Calculated properties

Formula	Symmetry	Case	Theory	Result
BaCaPt	P4/nmm	(100) surface, 11.8 Å film	BEEF-vdW	work function 2.83 eV
BaAl2Po4	I422	-	r²SCAN	hole mass (harmonic mean over directions) 0.263 m_e; shear modulus (Hill average) 13.46 GPa; Young's modulus (Hill average) 33.71 GPa; elastic constant C11 31.91 GPa; elastic constant C12 16.17 GPa; elastic constant C13 14.49 GPa
orthorhombic strontium tin oxide	Pnma	potassium replacing strontium, substitution level 1/8	r²SCAN+D3(BJ)-ATM+SOC	substitution energy 5.16 eV
B2PSb	R3m	-	r²SCAN	volume 14.8 Å³ per atom
Ti6PdAu	Pm-3	-	HSE	density of states within about 0.4 eV of the Fermi level 0.804 states/eV per atom
LiVO2	I41/amd	-	r²SCAN	lattice constant a 3.990 Å; lattice constant c 8.530 Å
Rh5CuAl6	Immm	(001) surface, 6.4 Å film	r²SCAN	surface energy 1.75 J/m²
SrPtH4	Immm	-	PET-OMat-S+D3(BJ) (machine-learned potential)	shear modulus (Hill average) 22.79 GPa; Young's modulus (Hill average) 59.08 GPa; Poisson's ratio (Hill average) 0.296; longitudinal speed of sound in a polycrystal 3.424 km/s; transverse speed of sound in a polycrystal 1.843 km/s; elastic Debye temperature 268.9 K